1. trigonal ordered In$_{0.5}$Ga$_{0.5}$As(11$\bar{2}$0) surface (space group P3m1, #156), 4.2-Å-thick slab: r²SCAN+D4 ionisation energy 5.66 eV
2. A15 V3Si (space group Pm-3n): r2SCAN (remark: doubtful: the average over energy may be far from the value at the Fermi level itself, and can even change the other way) D(E) averaged from about 0.4 eV below to about 0.4 eV above E$_F$ 1.090 states/eV per atom
3. LiGaSe2 (space group P-4m2): PBEsol lattice parameter a 3.903 Å, cell parameter along the c axis 6.041 Å, density 4.233 g/cc, mean nearest-neighbour (NN) spacing 2.451 Å, average bond length from Se to its 4 closest atoms 2.468 Å [observed: LiGaSe2 (Pna21): density 4.24 g/cm³ (single crystal, calculated from X-ray cell)]
4. hexagonal TaWN$_2$(11$\bar{2}$0) surface (space group P$\bar{6}$m2, #187), 7.2-Å-thick slab: rev-vdW-DF2 D(E) averaged from about 0.2 eV below to about 0.2 eV above E$_F$ 0.426 states/eV per atom